First-principles data

Crystal & Symmetry & Case & Functional & Result & expt. \\
\hline
CaH2P2O7 & C2/c & at 600 K & r²SCAN & κ$_{L}$ along a 2.4 W/mK; lattice thermal conductivity along [010] 2.4 W/mK; κ$_{L}$ along c 1.9 W/mK & - \\
Y3Sc2Ga3O12 & Ia-3d & at 300 K & r²SCAN & κ$_{L}$ 5.7 W/mK; lattice thermal conductivity κ$_{l}$ in the absence of isotopic disorder 5.7 W/mK; κ$_{lat}$ (grain size 100 nm) 3.5 W/mK; thermal diffusivity due to phonons 2.2 mm²/s; constant-volume heat capacity 2.61 MJ/(m³ K); anharmonic linewidth/frequency (heat-capacity-weighted, %) 1.9 & thermal conductivity = 8.3 W/(m K) (garnet, single crystal, 300 K, undoped) \\
gallium orthoarsenate & C222$_{1}$ & calculated at 300 K & r²SCAN & κ$_{L}$ along a 5.1 W/mK; lattice thermal conductivity along [010] 5.5 W/mK; κ$_{L}$ along c 9.3 W/mK & - \\
Li2Mn(SO4)2 & P21/c & at 300 K & r²SCAN+U & κ$_{L}$ along a 2.9 W/mK; lattice thermal conductivity along [010] 2.3 W/mK; κ$_{L}$ along c 2.7 W/mK & - \\